Calculated properties

gas-phase EI fragmentation WCl4(OH) + e⁻ → [WCl3(OH)]⁺ + Cl + 2e⁻ by PBE0-D3(BJ)//ωB97X-D3(BJ) (remark: not checked against measurements) → thermodynamic energy threshold E_thr at 0 K 10.83 eV
abstraction SiH2I2(g) + H(g) → SiHI2(g) + H2(g) by transition-state theory with Eckart tunneling on CCSD(T)//ωB97X-D3(BJ) (remark: this method's rates of abstraction were about tenfold off measurements; its basis overbinds saddles with such heavy atoms, so the barrier is probably too low) → log10 k_HPL at 100 °C (k in cm³/molecule/s) -11.8, log10 k_HPL at 200 °C (k in cm³/molecule/s) -11.4, log10 k_HPL at 300 °C (k in cm³/molecule/s) -11.1, log10 k_HPL at 400 °C (k in cm³/molecule/s) -10.9
interstitial B at the Σ5 (310)[001] symmetric tilt grain boundary in bcc Mo, one B atom per 0.31 nm² of boundary, pulled along its normal at 0 K with the lateral lattice held, 52-site bicrystal 5.2 Å across at its narrowest with boundaries 13 Å apart, strain counted from the clean bicrystal's length, tension positive by GGA-PBEsol → tensile stress at 0% strain -4.6 GPa, tensile stress at 3% strain 8.2 GPa, tensile stress at 6% strain 18.6 GPa, tensile stress at 9% strain 26.5 GPa, tensile stress at 12% strain 30.9 GPa, tensile stress at 15% strain 33.3 GPa
amorphous InGaZnO_x (In/Ga/Zn molar ratio 4/2/3), Zn atom (neighbours O at 1.88, 1.90 and 1.98 Å; H at 1.75 Å; nearest metal Ga at 2.98 Å; 1.75 Å from the defect) at an O vacancy holding one H (charge 0; as H on metal; the missing O was bonded to 2 In and 1 Zn; nearest metals In at 1.8 Å, Zn at 2.0 Å, In at 2.2 Å, In at 3.5 Å and Ga at 3.5 Å) by HSE06 on r²SCAN geometries (remark: a learned potential made the glass; it may ionize in a larger cell; this form is never the stable one in HSE06) → site-projected s spin magnetisation (PAW sphere) 0.006 electrons, p-orbital spin population in the atom's PAW sphere 0.025 electrons, nd↑ − nd↓ in the atom's PAW sphere 0.016 electrons
CF2O(a) → CF2(a) + O(a) on the Ir(111) facet by rev-vdW-DF2 (remark: not checked against measurements) → ΔE of reaction with adsorbates at infinite separation 0.01 eV
gaseous CHFBr, name: bromofluoromethyl radical by ωB97X-D3(BJ) → carbon–hydrogen distance 1.086 Å, carbon–fluorine distance 1.331 Å, carbon–bromine distance 1.861 Å, Br-C-F bond angle 115 degrees, Br-C-H bond angle 117 degrees, F-C-H bond angle 114 degrees
Ag(111) with 3.5×10¹⁴ cm⁻² Br adsorbed on the terrace, etch step *AgBr + *Br → AgBr2(g) (the Ag is an adatom, and takes Br from the terrace), A = 1.15 nm² per surface cell by r²SCAN+rVV10 → r(Ag-Br) at the TS, bond formed 3.25 Å, Ag-Br distance at the transition state, a bond that the reaction breaks, shorter of two 2.76 Å, Ag–Br distance at the saddle point, longer of two bonds broken by the reaction 3.04 Å, lower bound on the imaginary-mode wavenumber of the transition state 32 1/cm
amorphous-phase Ga2O3, Ga atom (bonded to 4 O; 3.93 Å from the defect) at an O vacancy holding one H (charge -1; as H on metal; the missing O was bonded to 4 Ga; nearest metals Ga at 1.9 Å, Ga at 2.1 Å, Ga at 2.2 Å, Ga at 2.3 Å and Ga at 3.2 Å) by HSE06 on r²SCAN geometries (remark: such values missed their lab check; a learned potential made the glass; metals trap two of the electrons, and in HSE06 such forms are almost never as stable as charge +1) → nuclear quadrupole coupling constant C_Q of ⁷¹Ga 12.8 MHz